First-principles data

| Compound | Symmetry | Method | Result |
|---|---|---|---|
| cubic Sr3GeO5 | P-43m | rVV10 | volume 17.2 Å3/atom |
| ScHfTi2C4 | P2/m | DFT (PBEsol) | bulk modulus B0 233 GPa |